Computed values

Formula, Case, Functional, Result
gaseous ScCl⁻, "doublet, anion of: scandium monochloride", ωB97X-D3(BJ), Hirshfeld charge on the Sc atom -0.57 e; Hirshfeld charge on the Cl atom -0.43 e; Hirshfeld spin population on the Sc atom 0.99; Hirshfeld spin population on the Cl atom 0.01
gaseous ScCl2I⁻, "doublet, anion of: dichloroiodoscandium", ωB97X-D3(BJ), Hirshfeld charge on the Sc atom 0.16 e; Hirshfeld charge on each Cl atom -0.39 e; Hirshfeld charge on the I atom -0.39 e; Hirshfeld spin population on the Sc atom 0.95; Hirshfeld spin population on each Cl atom 0.01; Hirshfeld spin population on the I atom 0.02
gaseous ScMe⁺, "doublet, cation of: methylscandium", ωB97X-D3(BJ), Hirshfeld charge on the Sc atom 1.14 e; Hirshfeld charge on the methyl ligand -0.14 e; Hirshfeld spin population on the Sc atom 1.00; Hirshfeld spin population on the methyl ligand 0.00
gaseous Sc(MeCp)2, name: bis(methylcyclopentadienyl)scandium, ωB97X-D3(BJ), Hirshfeld charge on the Sc atom 0.33 e; Hirshfeld charge on each methylcyclopentadienyl ligand -0.17 e; Hirshfeld spin population on the Sc atom 0.76; Hirshfeld spin population on each methylcyclopentadienyl ligand 0.12